First-principles data

| crystal | case | theory | remark | result |
|---|---|---|---|---|
| gaseous CuCl(NH3) | name: amminechlorocopper | PBE0-D3(BJ)//ωB97X-D3(BJ) | not checked against measurements | EA_vert 0.36 eV; electron affinity E(optimized neutral) − E(optimized anion) 0.40 eV; vertical electron detachment energy of the anion 0.40 eV |
| gaseous GaI3 | name: gallium triiodide | ωB97M-V//ωB97X-D3(BJ) | not checked against measurements; probably a little low, as the bonds to iodine come out too short | EA_vert 0.92 eV; vertical electron detachment energy of the anion 3.07 eV |
| gaseous SiOFBr | name: bromofluorooxosilicon | PBE0-D3(BJ)//ωB97X-D3(BJ) | not checked against measurements | EA_vert 0.60 eV; electron affinity E(optimized neutral) − E(optimized anion) 1.88 eV; vertical electron detachment energy of the anion 3.13 eV |
| gaseous MoO2FCl | name: chlorofluorodioxomolybdenum | B2GP-PLYP-D3(BJ)//ωB97X-D3(BJ) | not checked against measurements | EA_vert 1.21 eV; electron affinity E(optimized neutral) − E(optimized anion) 2.12 eV; vertical electron detachment energy of the anion 2.58 eV |
| gaseous SiFBrI2 | name: bromofluorodiiodosilane | CCSD(T)//ωB97X-D3(BJ) | not checked against measurements | EA_vert 0.16 eV; electron affinity E(optimized neutral) − E(optimized anion) 1.45 eV; vertical electron detachment energy of the anion 2.60 eV |
| gaseous BHCl | name: chlorohydridoboron | CCSD(T)//ωB97X-D3(BJ) | not checked against measurements; spin-contaminated | EA_vert 0.17 eV |
| gaseous VCl3I | name: trichloroiodovanadium | PBE0-D3(BJ)//ωB97X-D3(BJ) | not checked against measurements; probably a little low, as the bonds to iodine come out too short | EA_vert 3.53 eV; vertical electron detachment energy of the anion 4.28 eV |
| gaseous ZrOI | name: iodooxozirconium | CCSD(T)//ωB97X-D3(BJ) | not checked against measurements; probably a little low, as the bonds to iodine come out too short | EA_vert 1.65 eV; vertical electron detachment energy of the anion 1.76 eV |
| gaseous MoCl2I | name: dichloroiodomolybdenum | CCSD(T)//ωB97X-D3(BJ) | not checked against measurements; probably a little low, as the bonds to iodine come out too short | EA_vert 2.01 eV; vertical electron detachment energy of the anion 3.11 eV |
| gaseous BiI2 | name: bismuth diiodide | CCSD(T)//ωB97X-D3(BJ) | not checked against measurements; probably a little low, as the bonds to iodine come out too short | EA_vert 2.12 eV; vertical electron detachment energy of the anion 3.41 eV |
| gaseous MnI | name: manganese monoiodide | B2GP-PLYP-D3(BJ)//ωB97X-D3(BJ) | not checked against measurements; probably a little low, as the bonds to iodine come out too short | EA_vert 1.35 eV; vertical electron detachment energy of the anion 1.72 eV |
| gaseous HfCl3I | name: trichloroiodohafnium | r²SCAN-D4//ωB97X-D3(BJ) | not checked against measurements; probably a little low, as the bonds to iodine come out too short | EA_vert 0.75 eV; vertical electron detachment energy of the anion 2.20 eV |
| gaseous CoBr3 | name: cobalt tribromide | B2GP-PLYP-D3(BJ)//ωB97X-D3(BJ) | not checked against measurements; not a one-electron transition, so may not be a spectrum's first strong band | EA_vert 4.11 eV; vertical electron detachment energy of the anion 4.75 eV |
| gaseous FeCp(CO)2 | name: dicarbonyl(cyclopentadienyl)iron | PBE0-D3(BJ)//ωB97X-D3(BJ) | not checked against measurements; the double hybrid and the other functionals disagree | EA_vert 0.68 eV; electron affinity E(optimized neutral) − E(optimized anion) 1.12 eV; vertical electron detachment energy of the anion 1.29 eV |
| gaseous IrF5 | name: iridium pentafluoride | B2GP-PLYP-D3(BJ)//ωB97X-D3(BJ) | not checked against measurements | EA_vert 4.44 eV; electron affinity E(optimized neutral) − E(optimized anion) 4.90 eV; vertical electron detachment energy of the anion 5.19 eV |
| gaseous MoSCl | name: chlorosulfidomolybdenum | CCSD(T)//ωB97X-D3(BJ) | not checked against measurements | EA_vert 1.67 eV; electron affinity E(optimized neutral) − E(optimized anion) 1.92 eV; vertical electron detachment energy of the anion 2.08 eV |
| gaseous CoOF2 | name: difluorooxocobalt | B2GP-PLYP-D3(BJ)//ωB97X-D3(BJ) | not checked against measurements | EA_vert 2.64 eV; electron affinity E(optimized neutral) − E(optimized anion) 3.59 eV; vertical electron detachment energy of the anion 5.24 eV |
| gaseous SiBr3I | name: tribromoiodosilane | r²SCAN-D4//ωB97X-D3(BJ) | not checked against measurements | EA_vert 0.45 eV; electron affinity E(optimized neutral) − E(optimized anion) 1.62 eV; vertical electron detachment energy of the anion 2.86 eV |
| gaseous FeI | name: iron monoiodide | r²SCAN-D4//ωB97X-D3(BJ) | not checked against measurements; a ground state's spin is unsure; probably a little low, as the bonds to iodine come out too short | EA_vert 1.79 eV |
| gaseous Ni(CO)2(CNMe) | name: dicarbonyl(methyl isocyanide)nickel | r²SCAN-D4//ωB97X-D3(BJ) | not checked against measurements | EA_vert 0.49 eV; electron affinity E(optimized neutral) − E(optimized anion) 0.97 eV; vertical electron detachment energy of the anion 1.41 eV |
| gaseous Ti(NEt2)2 | name: bis(diethylamido)titanium | ωB97M-V//ωB97X-D3(BJ) | not checked against measurements; spin-contaminated | EA_vert 0.22 eV |
| gaseous RhI3 | name: rhodium triiodide | ωB97M-V//ωB97X-D3(BJ) | not checked against measurements; a ground state's spin is unsure; probably a little low, as the bonds to iodine come out too short | EA_vert 2.96 eV |
| gaseous Mo(NtBu)2H2 | name: bis(tert-butylimido)dihydridomolybdenum | B2GP-PLYP-D3(BJ)//ωB97X-D3(BJ) | not checked against measurements | EA_vert 0.45 eV; electron affinity E(optimized neutral) − E(optimized anion) 0.97 eV; vertical electron detachment energy of the anion 1.47 eV |
| gaseous CoF3 | name: cobalt trifluoride | CCSD(T)//ωB97X-D3(BJ) | not checked against measurements | EA_vert 3.40 eV; electron affinity E(optimized neutral) − E(optimized anion) 3.76 eV; vertical electron detachment energy of the anion 4.50 eV |